First-principles data

formula & symmetry & case & method & remark & result \\
\hline
Y5Se5S2 & C2/m & Te substituting for S, 1 in 6 & PET-OMat-S (machine-learned potential) & - & ΔE_sub 1.52 eV \\
La4SbTe7 & #115 & - & HSE06 & doubtful & DOS within ~0.4 eV of E_F 0.154 states/eV per atom \\
tricopper silicide & - & film with its surfaces parallel to the (0001) planes, thickness ≈ 8 Å, Au substituted for the outermost Cu & BLYP & doubtful & vacuum work function 4.70 eV \\
MgSrCs2Br6 & #225 & La at the Sr position (La_Sr), 25% La-doped & r²SCAN & - & calculated maximum gap around the Fermi energy 4.836 eV; calculated energy of the lowest unoccupied state relative to the highest occupied state 0.000 eV \\